Calculated properties

The H_i defect in wurtzite aluminum nitride (q = -1) was studied in DFT (r2SCAN), where its H–Al interatomic distance (3 closest Al neighbours) equals 1.75 Å, its force constant k of the H–Al stretch (3 nearest Al atoms) equals 2.4 eV/Å², its H–N interatomic distance (3 closest N neighbours) equals 2.27 Å, its force constant k of the H–N stretch (3 nearest N atoms) equals 3.7 eV/Å², its interatomic distance r between H and its 4th–6th closest N atoms equals 2.28 Å and its radial spring constant between hydrogen and the 4th to 6th closest nitrogen atoms equals 2.9 eV/Å².